Computed values

r2SCAN+rVV10 with HSE06 band edges predicts that a film of orthorhombic perovskite YScO3 (100) on tetragonal Ga2AsP (112) [zincblende (110)] has a ΔEv (YScO3 relative to Ga2AsP) of -3.04 eV and a ΔEc (YScO3 relative to Ga2AsP) of 1.50 eV.